DFT results

At the r2SCAN meta-GGA level, Be3BaO4 (P-62c) shows a net spin moment of 0.00 Bohr magnetons per atom. At the r2SCAN meta-GGA level, NiCoCr3GeC (F-43m) shows a net spin moment of 0.16 Bohr magnetons per atom. According to r²SCAN+rVV10, TaCO4 (P21/c) has a theoretical density of 5.58 g cm⁻³, an energy relative to competing phases of 69 meV/atom and an energy of cohesion of 6.85 eV atom⁻¹. According to DFT (HSE06), NbLi4O5 (P-1) (start: HSE06) has a bandgap of the HSE06 calculation used as input to G0W0 of 2.29 eV. At the r²SCAN+rVV10 level, the (100) BiCa2LiO surface (P4/mmm) (remark: may be polar) shows a surface energy γ of 1.03 J m-2. At the r2SCAN meta-GGA level, WZn3O6 (Pna2_1) shows a cell volume per atom of 11.1 Å³ per atom. According to r²SCANh, caesium iodate (P2_1/m) has a heat of formation of -0.93 eV atom⁻¹. As measured, CsIO3 (phase not stated) has a formation enthalpy of -526.3 kJ/mol (298 K). According to r2SCAN meta-GGA, TiSi2N4 (Fd-3m) has a theoretical density of 4.14 g cm⁻³, an energy relative to competing phases of 290 meV/atom and an energy of cohesion of 5.87 eV atom⁻¹.